Computed values

Q: What does RPBE//rev-vdW-DF2 give for the reaction CHCHCHCCHCH* + O* → CHCHCCHCHC* + OH* on Rh(100)?
A: The transition-state energy relative to the separately adsorbed reactants is 0.65 eV.

Q: What does RPBE//rev-vdW-DF2 give for the reaction Cu(iPr-amd)* + H* → Cu* + HiPr-amd* on Al/Cu-terminated η2-CuAl(001) (axes b < c < a) (HiPr-amd: N,N'-diisopropylacetamidine, iPr-amd: N,N'-diisopropylacetamidinate)?
A: The transition-state energy relative to the separately adsorbed reactants is 1.44 eV.

Q: What does RPBE//rev-vdW-DF2 give for the reaction ZrCp2Cl2* + SiH3* → ZrCp2Cl* + SiH3Cl* on Si-terminated ZrSi2(021) (axes c < a < b) (remark: the barrier may be far too high, as the path may not begin at the reactant's lowest pose)?
A: The transition-state energy relative to the separately adsorbed reactants is 1.40 eV.

Task: estimate the RPBE//rev-vdW-DF2 result for the step MoCl4* + SiI3* → MoCl3* + SiClI3* on the Si-terminated (10-11) facet of hexagonal MoSi2 (remark: the surface itself rearranges; an adsorbate has partly split; a lower path, on which other bonds change too, may exist).
Answer: transition-state energy relative to the separately adsorbed reactants 1.25 eV

Q: What does RPBE//rev-vdW-DF2 give for the elementary step Pt(cod)(ads) + O(ads) → Pt(cyclo[CH2CH2CHCHCH2CHCHCH])(ads) + OH(ads) on Pt(111) (cod: 1,5-cyclooctadiene)?
A: The transition-state energy relative to the separately adsorbed reactants is 1.47 eV.

Q: What does RPBE//rev-vdW-DF2 give for the reaction Hf(NH2)CpCl* + H* → Hf(NH2)(Cp)* + HCl* on Hf/N-terminated HfN(100) (remark: freeing the products takes more than this barrier; probably too high; only an estimate, as no saddle converged; a reactant or product has no intact minimum)?
A: The transition-state energy relative to the separately adsorbed reactants is 2.84 eV.

Task: estimate the optB88-vdW//rev-vdW-DF2 result for the reaction Mo((CH3)3CNH)((CH3)3CN)N* + H* → Mo((CH3)3CN)N* + (CH3)3CNH2* on Mo/N-terminated β-Mo2N(001) (remark: the same calculation in rev-vdW-DF2 missed its lab check; the barrier may be far too high, as the path may not begin at the reactant's lowest pose; only an estimate, as no saddle converged).
Answer: transition-state energy relative to the separately adsorbed reactants 1.92 eV

Q: What does RPBE//rev-vdW-DF2 give for NH3* + I* → NH2* + HI* on Mo(111) (remark: the barrier may be too low, as DFT didn't follow the whole path; the saddle is mainly another motion than the bond's breaking)?
A: The transition-state energy relative to the separately adsorbed reactants is 2.38 eV.

Task: estimate the optB88-vdW//rev-vdW-DF2 result for the reaction Ru(acac)2* + H* → Ru(acac)* + Hacac* on Al/Ru-terminated RuAl(110) (Hacac: acetylacetone (enol), acac: acetylacetonate) (remark: the same calculation in rev-vdW-DF2 missed its lab check; the saddle is only one stage's, and another may be higher; DFT didn't follow the whole path).
Answer: transition-state energy relative to the separately adsorbed reactants 2.24 eV

Task: estimate the RPBE//rev-vdW-DF2 result for Ir(acac)(ads) + O(ads) → Ir(ads) + CH3C(O)2CHC(CH3)O(ads) on Ir(100) (acac: acetylacetonate).
Answer: transition-state energy relative to the separately adsorbed reactants 1.63 eV

Q: What does RPBE//rev-vdW-DF2 give for the reaction Ru(CH2CHCHCH2)(PhEt)* + O* → Ru(CH2CHCHCH)(PhEt)* + OH* on Ru(10-15) precovered with 5.9 O per nm² (1.69 nm² cell, PhEt: ethylbenzene) (remark: the layer rearranges into a higher form than its reference, and a lower one may exist; the search may have missed a lower arrangement of the layer)?
A: The transition-state energy relative to the separately adsorbed reactants is 1.54 eV.

Task: estimate the rev-vdW-DF2 result for the reaction HfF* + H* → Hf* + HF* on Si-terminated HfSi(210) (axes b < c < a) (remark: this method missed its lab check; a lower minimum lies just before the saddle).
Answer: transition-state energy relative to the separately adsorbed reactants 2.59 eV

Task: estimate the RPBE//rev-vdW-DF2 result for the reaction Ni(tmeda)Cl* + Al(CH3)2Cl2* → Ni(tmeda)(CH3)Cl* + Al(CH3)Cl2* on Al-terminated Ni2Al3(10-11) (tmeda: tetramethylethylenediamine) (remark: the barrier may be far too high, as the path may not begin at the reactant's lowest pose; further bonds break past the saddle).
Answer: transition-state energy relative to the separately adsorbed reactants 2.24 eV

Q: What does optB88-vdW//rev-vdW-DF2 give for the reaction WBr5* + Si* → WBr4* + SiBr* on Si-terminated tetragonal WSi2(112) precovered with 14.5 Si per nm² (cell cross-section 1.24 nm^2) (remark: the same calculation in rev-vdW-DF2 missed its lab check on clean surfaces' barriers; it may split as it lands; the surface itself rearranges; the search may have missed a lower arrangement of the layer; only an estimate, as no saddle converged)?
A: The transition-state energy relative to the separately adsorbed reactants is 1.54 eV.

Q: What does r2SCAN+rVV10//rev-vdW-DF2 give for Al(CH3)2Cl2_ads + Cu_ads → Al(CH3)Cl2_ads + Cu(CH3)_ads on the θ-CuAl2(101) surface terminated by both Al and Cu (remark: the same calculation in rev-vdW-DF2 missed its lab check; a lower path, on which other bonds change too, may exist)?
A: The transition-state energy relative to the separately adsorbed reactants is 1.30 eV.

Q: What does RPBE//rev-vdW-DF2 give for the reaction ScCl3* + Si* → ScCl2* + SiCl* on Sc/Si-terminated ScSi(010) (axes c < a < b) (remark: close to its periodic image, so may depend on the cell's size)?
A: The transition-state energy relative to the separately adsorbed reactants is 2.69 eV.

Q: What does rev-vdW-DF2 give for the reaction TiCl4* + Al* → TiCl3* + AlCl* on Al-terminated γ-TiAl(110) precovered with 17.5 Al per nm² (1.37 nm² cell) (remark: this method missed its lab check on clean surfaces' barriers; the barrier may be too low, as DFT didn't follow the whole path; DFT didn't follow the whole path)?
A: The transition-state energy relative to the separately adsorbed reactants is 0.30 eV.

Q: What does optB88-vdW//rev-vdW-DF2 give for the step NH2* + O* → NH* + OH* on NiAl(100) with Al termination (remark: the same calculation in rev-vdW-DF2 missed its lab check)?
A: The transition-state energy relative to the separately adsorbed reactants is 1.35 eV.

Q: What does optB88-vdW//rev-vdW-DF2 give for the reaction Co(acac)2* + H* → Co(acac)* + Hacac* on Co/Si-terminated CoSi2(110) (Hacac: acetylacetone (enol), acac: acetylacetonate) (remark: the same calculation in rev-vdW-DF2 missed its lab check; a lower path, on which other bonds change too, may exist; only an estimate, as no saddle converged)?
A: The transition-state energy relative to the separately adsorbed reactants is 2.11 eV.

Q: What does rev-vdW-DF2 give for the reaction H2* + I* → HI* + H* on Al-terminated D023-ZrAl3(110) (remark: this method missed its lab check)?
A: The transition-state energy relative to the separately adsorbed reactants is 1.56 eV.

Q: What does rev-vdW-DF2 give for the reaction CH3NC(CH3)O* + O* → CH3C(O)NCH2* + OH* on Ni(111) (remark: this method missed its lab check; the program warned about an electronic state)?
A: The transition-state energy relative to the separately adsorbed reactants is 1.40 eV.

Task: estimate the RPBE//rev-vdW-DF2 result for the step H2O* + Br* → HBr* + OH* on Mo5Si3(110) with Si termination (remark: the path's real top is probably higher; only an estimate, as no saddle converged; the top lies below the separated reactants or products).
Answer: transition-state energy relative to the separately adsorbed reactants 0.83 eV

Task: estimate the RPBE//rev-vdW-DF2 result for the reaction Co(tmeda)* + O* → Co(CH3N(CH3)CH2CHN(CH3)CH3)* + OH* on Co(0001) (tmeda: tetramethylethylenediamine).
Answer: transition-state energy relative to the separately adsorbed reactants 1.98 eV

Q: What does optB88-vdW//rev-vdW-DF2 give for the reaction Cu(P(CH3)3)(acac)* + O* → Cu(P(CH3)3)* + CH3C(O)2CHC(CH3)O* on Cu(111) (acac: acetylacetonate) (remark: the same calculation in rev-vdW-DF2 missed its lab check; the saddle is only one stage's, and another may be higher; DFT didn't follow the whole path)?
A: The transition-state energy relative to the separately adsorbed reactants is 0.85 eV.

Task: estimate the rev-vdW-DF2 result for Ti(CH3)Cl3* + H* → Ti(CH3)Cl2* + HCl* on Si/Ti-terminated C54-type TiSi2(131) (a < b < c setting) (remark: this method missed its lab check; the path's real top is probably higher; probably too high; only an estimate, as no saddle converged; a reactant or product has no intact minimum).
Answer: transition-state energy relative to the separately adsorbed reactants 2.18 eV

Task: estimate the optB88-vdW//rev-vdW-DF2 result for TiI4* + SiCl3* -> TiI3* + SiCl3I* on Si/Ti-terminated Ti5Si3 (0001) (remark: the same calculation in rev-vdW-DF2 missed its lab check; the program warned about an electronic state; the barrier may be too low, as DFT didn't follow the whole path).
Answer: transition-state energy relative to the separately adsorbed reactants 1.51 eV